First-principles data

Crystal & System & Method & Remark & Result \\
\hline
gaseous GaCl3(AsH3) & name: (arsine)trichlorogallium & r2SCAN-D4//ωB97X-D3(BJ) & not checked against measurements; DFT may falsely share the charge between the ion's pieces & first adiabatic ionization energy (cation fragmented but still loosely held together) 9.53 eV \\
gaseous C4H15O4Si4 (SMILES C[Si]1O[SiH](C)O[SiH](C)O[SiH](C)O1) & - & ωB97M-V//ωB97X-D3(BJ) & not checked against measurements & IE_ad 5.63 eV \\
gaseous CH2FBr & name: bromofluoromethane & r2SCAN-D4//ωB97X-D3(BJ) & - & IE_ad 10.61 eV \\
gaseous ScCl(OMe) & name: chloro(methoxo)scandium & ωB97M-V//ωB97X-D3(BJ) & not checked against measurements & IE_ad 6.36 eV \\
gaseous CH2CHCH & - & ωB97M-V//ωB97X-D3(BJ) & not checked against measurements & adiabatic ionisation potential (AIP) for forming the rearranged cation 7.16 eV \\
gaseous Co(SiCl3)(CO)2 & name: dicarbonyl(trichlorosilyl)cobalt & ωB97M-V//ωB97X-D3(BJ) & not checked against measurements; a ground state's spin is unsure & IE_ad 7.17 eV; EA_adiab 2.52 eV \\
gaseous Hacnac & name: 4-methylamino-3-penten-2-one & r2SCAN-D4//ωB97X-D3(BJ) & - & IE_ad 7.50 eV \\
gaseous CHFClBr & name: bromochlorofluoromethane & r2SCAN-D4//ωB97X-D3(BJ) & - & IE_ad 10.47 eV \\
gaseous AsHMe & name: hydrido(methyl)arsenic & r2SCAN-D4//ωB97X-D3(BJ) & - & IE_ad 8.68 eV \\
gaseous AlH2(iPr) & name: dihydrido(isopropyl)aluminium & r2SCAN-D4//ωB97X-D3(BJ) & - & IE_ad 8.12 eV \\
gaseous LaFCl2 & name: dichlorofluorolanthanum & CCSD(T)//ωB97X-D3(BJ) & not checked against measurements & IE_ad 10.06 eV; electron affinity (vertical) 1.18 eV; EA_adiab 1.25 eV; anion vertical electron detachment energy (VEDE) 1.42 eV \\
gaseous Hf(EtCp) & name: (ethylcyclopentadienyl)hafnium & r2SCAN-D4//ωB97X-D3(BJ) & not checked against measurements; a ground state's spin is unsure & IE_ad 5.75 eV; EA_adiab 0.53 eV; anion vertical electron detachment energy (VEDE) 0.50 eV \\